According to transition-state theory on HSE06-D3(BJ)//r2SCAN+rVV10, the reaction NH2* + H2O2 → OOH* + NH3 (surface group's replacement) on amorphous Si2N2O with 1.7 NH2, 3.4 OH and 3.4 NH per nm² (periodic surface cell, 1.18 nm²) (remark: not checked against measurements; its edge-sharing tetrahedra may be unusually reactive; one patch of a glass that a learned potential made) has a log10 of the gas-surface reaction rate in s⁻¹ per free site at a reactant gas pressure of 1 Torr and 100 °C of -2.6, a log10 of the gas-surface reaction rate in s⁻¹ per free site at a reactant gas pressure of 1 Torr and 200 °C of -2.1, a log10 of the gas-surface reaction rate in s⁻¹ per free site at a reactant gas pressure of 1 Torr and 300 °C of -1.8, a log10 of the gas-surface reaction rate in s⁻¹ per free site at a reactant gas pressure of 1 Torr and 400 °C of -1.5, a log10[k(100 °C)/s⁻¹], starting from the adsorbed state of 0.0 and a log10[k(200 °C)/s⁻¹], starting from the adsorbed state of 2.4.